First-principles data

Task: estimate the r²SCAN+rVV10 result for Li2MgSnSe4 in I-4.
Answer: modulus of elasticity in shear 14 GPa and elastic modulus 37 GPa

Task: estimate the PBEsol result for Hf2BBi in P63/mmc.
Answer: modulus of elasticity in shear 66 GPa and elastic modulus 168 GPa

Q: What does PBEsol give for L21 PrAu2In?
A: The modulus of elasticity in shear is 21 GPa and the elastic modulus is 58 GPa.

Q: What does r²SCAN+rVV10 give for Ba15FeP48 in P1?
A: The modulus of elasticity in shear is 25 GPa and the elastic modulus is 63 GPa.

Task: estimate the r²SCAN result for mullite-type Bi2Ga4O9.
Answer: modulus of elasticity in shear 57 GPa and elastic modulus 145 GPa

Task: estimate the r²SCAN result for cadmium germanium nitride (CdGeN2) in I-42d.
Answer: modulus of elasticity in shear 74 GPa and elastic modulus 193 GPa

Task: estimate the r²SCAN result for GdAg3Se3 in R-3.
Answer: modulus of elasticity in shear 22 GPa and elastic modulus 56 GPa

Task: estimate the r²SCAN result for Pd3PtSe4 in P42/m.
Answer: modulus of elasticity in shear 28 GPa and elastic modulus 78 GPa

Task: estimate the r²SCAN result for Ba3SnN in P4/mmm.
Answer: modulus of elasticity in shear 21 GPa and elastic modulus 53 GPa

Q: What does r²SCAN+rVV10 give for Tl16Hg7MoTe16 in Cm?
A: The modulus of elasticity in shear is 6 GPa and the elastic modulus is 16 GPa.

Q: What does r²SCAN give for Zr5Pb2C3 in R-3m?
A: The modulus of elasticity in shear is 90 GPa and the elastic modulus is 221 GPa.

Task: estimate the r²SCAN+rVV10 result for C6H8N4S in P21/c.
Answer: modulus of elasticity in shear 5 GPa and elastic modulus 14 GPa